DFT results

DFT (r2SCAN) predicts that Ga$_3$Pd$_5$ (space group Pbam) has a reflectance (450 nm) of 52 %, a reflectance (550 nm) of 59 %, a reflectance (633 nm) of 61 % and a reflectance (650 nm) of 62 %.
r2SCAN+U gives NiKP$_3$O$_9$ (space group R3) a mean spins with what they induce (Ni) of 2 μB.
DFT (r2SCAN) predicts that Al$_3$Ga$_6$Co$_2$Ba (space group P6/mmm) has a wavelength (dip in reflectance) of 400 nm and a reflectance (dip in reflectance) of 55 %.
DFT (r2SCAN) predicts that Ti3Ir2In3 (space group P-62m) has an interband ε2 (0.5 eV) of 33, an interband ε2 (0.75 eV) of 58, an interband ε2 (1 eV) of 54, an interband ε2 (1.25 eV) of 42, an interband ε2 (1.5 eV) of 43 and an interband ε2 (2 eV) of 24.
DFT (r2SCAN) predicts that AgOHF (space group P2$_1$2$_1$2$_1$) has an electrons per atom (filled shells, F 2p) of 5.7 and a band centre from the valence band top (filled shells, F 2p) of -3.73 eV.
DFT (r2SCAN) gives MnTiHf (space group Imma) a states at the Fermi level of 1.00 per eV per atom.
DFT (r2SCAN) predicts that Zn$_4$Au$_3$La (space group P4/mmm) has an interband ε2 (3 eV) of 7.4 and an interband ε2 (5 eV) of 6.1.
DFT (r2SCAN) gives Ho2CoGa8 (space group P4/mmm) a states at the Fermi level per eV per atom of its element (Ho 5d) of 0.35, a states at the Fermi level per eV per atom of its element (Co 3d) of 0.64, a states at the Fermi level per eV per atom of its element (Ga 4s) of 0.066 and a states at the Fermi level per eV per atom of its element (Ga 4p) of 0.19.